First-principles data

rev-vdW-DF2//r2SCAN+rVV10 predicts that the reaction HBr(g) → Br(surface) + 1/2 H2(g) on Si(100)-p(2×2) + 6.8 Br/nm², adsorbed on the bare buckled-dimer surface (1.18 nm² supercell) (remark: r2SCAN+rVV10 missed its lab check on metals) has a mean ΔE_rxn from zero up to this coverage of -1.80 eV.
r2SCAN ΔSCF on r2SCAN+rVV10 geometries gives a surface Hf atom (bonded to 6 O, and to F of the adsorbate; 3.1 Å below the adsorbate-free surface's top heavy atom) beside intact adsorbed WF6 on amorphous HfO2 with 6.7 OH groups/nm² (adsorption density 0.84 nm⁻²) (remark: its lab check passed, but had no case like this; one small patch, and a learned potential made the glass; partly dissociated, with a bond stretched by over 18%; its calibration, in a metal, may not carry over; a bond of the surface opens; less sure for a transition metal in a compound) an EB(Hf 4f7/2) (adsorbate-free surface E_vac = 0, calibrated to one experimental line) of 21.26 eV.
HSE06 gives Si on Li's site in ferroelectric LiNbO3 (R3c) (with the pure elements as reservoirs) (remark: not checked against measurements) a defect formation energy E^f for a mid-gap Fermi level of -2.68 eV, a favoured charge state with the Fermi energy at the middle of the band gap of 3 e, a formation energy at the VBM for charge state +3 of -10.52 eV and a formation energy at the VBM for charge state +1 of -1.62 eV.
r2SCAN+rVV10 predicts that Hf0.5Zr0.5O2 with the monoclinic P21/c structure, Mg acceptors on 6.25% of the cation sublattice, O-site vacancies (3.12%) providing charge compensation (εxx = εyy = -2% referred to the polar phase's (001) plane, this phase's own lowest-energy orientation, one SQS realization, Hf15Zr15Mg2O62) has a volume per cation of 33.59 Å3 and a (σxx + σyy)/2 with z along the plane normal, tensile positive of -9.0 GPa.
RPBE + defect scattering theory gives off-center N_Rh in RhSi (Pnma) (remark: not checked against measurements; only the initial slope, as a whole at.% may add far less; may depend on the cell's size) a Δρ0,avg/c in the dilute limit of 223 μΩ cm per at.%.
PBEsol + harmonic transition-state theory on rescaled r2SCAN geometries and vibrations gives F migration by the interstitial mechanism in TiAl3 (I4/mmm) (in the fastest direction, within the (001) plane, under 1 bar of F2, as if the solution stayed dilute and no compound formed) (remark: not checked against measurements; beyond the dilute limit, so only a formal value) a base-10 logarithm of the permeability in atoms per meter per second at 100 °C of 32.5, a base-10 logarithm of the permeability in atoms per meter per second at 400 °C of 26.1 and a base-10 logarithm of the permeability in atoms per meter per second at 800 °C of 23.2.
RPBE + harmonic transition-state theory on rescaled r2SCAN geometries and vibrations predicts that interstitial B diffusion in RuAl (Pm-3m) (B2H6 and H2 partial pressures of 1 bar each, dilute-solution approximation, compound formation neglected) (remark: not checked against measurements) has a base-10 logarithm of the permeability in atoms per meter per second at 100 °C of 0.1.
optB88-vdW//rev-vdW-DF2 gives iodine transfer from adsorbed SiICH3 to the Si-terminated (10-11) surface of hexagonal MoSi2 to form adsorbed SiCH3 (remark: not checked against measurements; the surface itself rearranges) a reaction energy E_rxn, non-interacting separate adsorbates of -0.49 eV.
ωB97M-V//PBE0-D3(BJ) predicts that the gas-phase reaction Ti2F8 → 2 TiF4 (remark: not checked against measurements) has a ΔHd at 298 K (dissociation) of 33.1 kJ/mol.
RPBE on rescaled r2SCAN geometries predicts that a freestanding 0.67 nm thick membrane with (110) surface orientation, made of Mo (Im-3m) (slab of 3 atomic layers, ordered H adlayer (7.1 atoms/nm²) on the top surface, 300 K, transport along [001]) (remark: not checked against measurements) has a ballistic conductance per unit width of 10.7 G₀/nm, a ballistic conductance per unit cross-sectional area of 1.23 ×10¹⁵ S/m², a ballistic conductance per unit area normalised by its bulk value of 0.984, a conductivity ratio σ/σ_bulk assuming equal, constant relaxation times of 0.648 and a G_bal/G_bal,clean along the same crystal direction of 0.820.
r2SCAN+rVV10 gives one H2 molecule in amorphous SiO2 (at one cell's lowest site, centred 3.12 Å from the nearest atom of the undisturbed glass, closest contact H to O 2.80 Å) (remark: not checked against measurements; a learned potential made the glass) an E_sol (vs. free gas, < 0 if bound) of -0.12 eV and a ZPE correction to the solution energy of 0.05 eV.
collision-limit rate theory on ωB97M-V//ωB97X-D3(BJ) predicts that the gas-phase ligand-exchange reaction CuI + BH3 → CuH + BH2I (remark: not checked against measurements; no saddle was found, and the real rate may be far lower; one step's saddle wasn't found in DFT) has an upper bound on log10(k∞/cm³ molecule⁻¹ s⁻¹) at 100 °C of -21.9, an upper bound on log10(k∞/cm³ molecule⁻¹ s⁻¹) at 200 °C of -19.2, an upper bound on log10(k∞/cm³ molecule⁻¹ s⁻¹) at 300 °C of -17.4 and an upper bound on log10(k∞/cm³ molecule⁻¹ s⁻¹) at 400 °C of -16.1.
rev-vdW-DF2//r2SCAN+rVV10 predicts that the reaction MoCl5 → MoCl4* + Cl* at a full inhibitor layer of 1-hexene (bound by BuCHCH2 → C6H11* + ½ H2; 3.4 per nm²) on pristine W(110) (surface cell area 1.48 nm²) (remark: not checked against measurements; other bonds change too; the inhibitors move aside, over an unknown barrier) has an adsorbed-product state energy with respect to the isolated reactants of -3.41 eV.
ωB97M-V/SMD//B3LYP-D4 gives the third intermediate in the aqueous cleavage of the Si-N bond of SiF3-NHSiH3 (a cluster model of silicon nitride) by H3PO4 with H3O⁺ (3 further explicit waters, etchant at 1 mol/L, its parts already together, associative path; at this point: adduct) a Si-N WBO (bond to leaving group) of 0.46, an IAO-derived charge of the silicon center of 1.95 e and a charge of the departing N atom in the intrinsic atomic orbital basis of -0.94 e.
HSE06 on r2SCAN geometries predicts that an O atom (bonded to 2 In and 1 Ga; 2.73 Å from the defect) at interstitial H (charge -1; as H on metal; nearest metals Ga at 1.5 Å, Ga at 2.1 Å, In at 2.8 Å, Ga at 2.8 Å and In at 2.9 Å) in amorphous In-Ga oxide (In:Ga = 1:2) (remark: such values missed their lab check; a learned potential made the glass; usually not the lowest form at this charge) has an oxygen-17 quadrupolar coupling C_Q of 4.61 MHz.
r2SCAN gives a Zn atom (bonded to 4 O; 3.40 Å from the defect) at interstitial H (charge -1; as a hydroxyl; nearest metals Zn at 2.4 Å, In at 2.5 Å, In at 2.5 Å, In at 2.6 Å and Ga at 2.9 Å) in amorphous InGaZnO4 of low density (5.53 g/cm³) (remark: such values missed their lab check; a learned potential made the glass; it may ionize in a larger cell; metals trap two of the electrons, and in HSE06 such forms are almost never as stable as charge +1) a ⁶⁷Zn quadrupole coupling C_Q (eQV_zz/h) of 23.1 MHz and a quadrupole asymmetry parameter η of 0.83.
HSE06 ΔSCF on r2SCAN+rVV10 geometries gives an F atom (bonded to Mo; one of 6 alike) of gaseous molybdenum hexafluoride (MoF6) (in the isolated-molecule limit) (remark: its lab check passed, but lacked some of these elements) an EB(F 1s) (E_vac = 0, calibrated to one experimental line) of 693.21 eV and a ΔBE(F 1s) vs. F bonded to H in HF(g) of -1.10 eV.
DD-RSH-CAM gives interstitial B in ScAl7N8 (Cm) (an ordered alloy) (remark: a lower state may be missing; this method missed its lab check on levels) an emission linewidth at 300 K for hole capture by the +2 charge state of 0.81 eV.
RPBE//rev-vdW-DF2 gives the reaction CH2C* → CHC* + H* on Al/Sc-terminated Al3Sc(111) a transition-state energy relative to the adsorbed reactant of 1.13 eV.
RPBE//rev-vdW-DF2 gives N–O bond cleavage in adsorbed NO on Ru(10-15), leaving N* and O* a transition-state energy relative to the adsorbed reactant of 0.04 eV.
rev-vdW-DF2 gives a 4-atom platinum nucleus on the clean α-Al2O3(0001) surface (lowest-energy geometry found, no chemical reaction with the support) (remark: the same calculation in r2SCAN+rVV10 missed its lab check; the program warned about an electronic state; the flat form isn't level) an energy released per atom on forming the adsorbed cluster from free gas-phase atoms (positive if exothermic) of 4.07 eV.
transition-state theory on HSE06-D3(BJ)//r2SCAN+rVV10 gives 3-hexyne adsorbed on AlN(0001), with NH2 on three in four of the top Al atoms and NH3 on the rest (1.00 nm² cell) (remark: not checked against measurements; the polar slab has an unscreened field) an Arrhenius activation energy of molecular desorption at 250 °C of 0.44 eV, a lg(k_des/s⁻¹), molecular desorption, T = 150 °C of 11.4 and a lg(k_des/s⁻¹), molecular desorption, T = 250 °C of 12.5.
r2SCAN with HSE06 band edges gives substitutional Au on the Zr site in PbZrO3 (Pbam) a zero-phonon transition energy for electron capture by the q = -1 defect of 2.28 eV, a reorganisation energy λ for electron capture by a centre of charge -1 of 1.65 eV, an average vibrational quantum for electron capture by a centre of charge -1 of 55 meV and a classical nonradiative multiphonon (NMP) barrier for electron capture in charge state -1 of 0.06 eV.
r2SCAN + Landauer transport gives the 24.7° [110] asymmetric tilt grain boundary (-6 6 5)/(-7 7 1) in fcc Cu (remark: this method missed its lab check; a lower structure may exist; may depend on the cell's size) an ASR (area-specific resistance) of 0.224 fΩ m², a R̄ (incident from (-6 6 5) grain) of 18.3 %, a R̄ (incident from (-7 7 1) grain) of 22.4 % and a Landauer conductance per unit area of 0.9085 ×10¹⁵ S/m².